{"formula": "Rb2PaF7", "sg": "C2/c", "xc": "DFT (r2SCAN)", "remark": "without LO-TO splitting", "highest zone-center phonon frequency [cm-1]": 541}
{"formula": "Ga2PdYb", "sg": "Cmcm", "xc": "DFT (r2SCAN)", "highest mode slope [cm-1/GPa]": 4.4, "highest mode Gruneisen parameter": 1.85, "least Gruneisen parameter of modes from 50 cm-1": 1.5, "bulk modulus [GPa]": 89}